Calculated properties

compound; symmetry; method; remark; result
Er5Co4Si14; P21/c; r2SCAN; -; "mean Bader basin volume (Er) 14.7 Å³; mean Bader basin volume (Co) 13.3 Å³; mean Bader basin volume (Si) 16.9 Å³"
rhombohedral La₆RhIr₂Au; R3; r2SCAN; -; "reflectance (450 nm) 44 %; reflectance (550 nm) 43 %; reflectance (633 nm) 46 %; reflectance (650 nm) 47 %"
monoclinic Rb₂RuBr₄Cl₂; C2/m; r2SCAN+rVV10; -; volume 29.5 Å³ per atom
monoclinic CsK₂Na₃Br₆; C2/m; r2SCAN+rVV10 shifted to the HSE06 gap; -; "refractive index at long wavelengths 1.66; electronic permittivity 2.75; refractive index at 589 nm 1.69; birefringence at long wavelengths 0.008; birefringence at 589 nm 0.009; Abbe number 37"
rhombohedral Zr₂Be₁₇; R3̄m; r2SCAN; -; resistivity times mean free path along worst axis 18.9 ×10⁻¹⁶ Ω m²
triclinic Pr₂RhNpO₈; P1̄; HSE06; 4f levels left out; computed least direct gap 1.69 eV
tetragonal Bi₂PdO₄; P4/ncc; r2SCAN; -; "mean Bader basin volume (Bi) 21.7 Å³; mean Bader basin volume (Pd) 14.9 Å³; mean Bader basin volume (O) 13.2 Å³"
tetragonal Au₂CuIn; I4̄m2; r2SCAN; -; "mean Bader charge (Au) -0.52 e; mean Bader charge (Cu) 0.23 e; mean Bader charge (In) 0.82 e"